Task: estimate the r²SCAN+rVV10 result for the short-circuited CoSi₂(111)/wz-Al₀.₇₅Y₀.₂₅N(0001)/CoSi₂(111) heterostructure with each electrode terminated by its Si plane (8 cation planes thick, ordered alloy with zigzag chains of the rarer cation, fluorite-type CoSi2 strained to fit the film, abrupt single-domain model) (remark: the same calculation in HSE06 missed its lab check; an electrode reconstructed).
Answer: EC − EF at the interface that the polarisation points away from 0.96 eV, n-type Schottky barrier with polarisation pointing towards the interface 1.54 eV, hole Schottky barrier height with polarization pointing away from the interface 2.34 eV and hole barrier height for polarization directed toward the interface 1.76 eV

Q: What does GGA-PBEsol give for the A-B-A-B sequence of close-packed steps on the (0001)-oriented surface of hexagonal Ru in P6₃/mmc (stepped (011̄4) face without reconstruction, monolayer steps, 4.7 Å terrace width, two alternating step edges averaged) (remark: such dipoles came out smaller than the few measured ones)?
A: The step-induced dipole moment μ per edge repeat (μ > 0 lowers the work function) is 0.187 D.